Calculated properties

compound  case  functional  remark  result
chlorinated monoclinic HfO₂(1̄11) surface with 2.3 terminal and 6.9 bridging Cl atoms per nm²  reaction Cl* + Hf(OtBu)4 → OtBu* + HfCl(OtBu)3 (Hf(OtBu)4 = tetrakis(tert-butoxo)hafnium), 1.31 nm² cell  rev-vdW-DF2//r2SCAN+rVV10  not checked against measurements; includes the strain of a crowded layer  energy of the adsorbed products relative to the separated reactants -0.93 eV; reaction energy between isolated reactants and isolated products -0.35 eV; byproduct desorption energy, E_des 0.59 eV
clean tungsten (110) surface  reaction Hf(NMe2)4 → C8H23HfN4* + H* (by C-H scission; Hf(NMe2)4 = tetrakis(dimethylamido)hafnium) at a full inhibitor layer of diethyl disulfide (bound by Et2S2 → 2 C2H5S*; 2.7 per nm²), less one molecule per cell,, 1.48 nm² cell  rev-vdW-DF2//r2SCAN+rVV10  not checked against measurements  energy of the adsorbed products relative to the separated reactants -1.14 eV
clean copper (111) surface  reaction Si2Cl6 → Si2Cl5* + Cl* at a full inhibitor layer of aniline (bound by aniline → C6H6N* + ½ H2; 5.4 per nm²), less one molecule per cell,, 1.48 nm² cell  rev-vdW-DF2//r2SCAN+rVV10  not checked against measurements; the inhibitors move aside, over an unknown barrier  energy of the adsorbed products relative to the separated reactants 1.36 eV
amorphous SiO2 with 4.1 OH per nm²  reaction O-[C3H9Si]* + Ru(EtCp)(NC4H4) → O-Ru(NC4H4)* + [C3H9Si]EtCp (Ru(EtCp)(NC4H4) = (ethylcyclopentadienyl)(pyrrolyl)ruthenium) at a full inhibitor layer of (dimethylamino)trimethylsilane (bound by SiMe3(NMe2) + H* → SiC3H9* + C2H7N; 2.8 per nm²), less one molecule per cell,, 1.45 nm² cell  HSE06-D3(BJ)//r2SCAN+rVV10  not checked against measurements; one patch of a glass that a learned potential made; the slab has a lower form  energy of the adsorbed products relative to the separated reactants 2.78 eV; reaction energy between isolated reactants and isolated products 3.67 eV